DFT results

## NbTaGe<sub>2</sub>As<sub>2</sub> (P4mm)
r²SCAN results
reflectance at 450 nm: 50 %
reflectance at 550 nm: 48 %
reflectance at 633 nm: 47 %
reflectance at 650 nm: 47 %

## Zn<sub>2</sub>Ni<sub>15</sub>Ca<sub>2</sub> (R-3m)
r²SCAN results
Drude plasma frequency: 3.28 eV
RMS Fermi velocity: 2.24 ×10⁵ m/s
resistivity–mean free path product (ρλ): 14.5 ×10⁻¹⁶ Ω m²
smallest principal plasma frequency: 3.13 eV
ω<sub>p</sub>,max: 3.36 eV
resistivity–mean free path product along the best axis: 13.8 ×10⁻¹⁶ Ω m²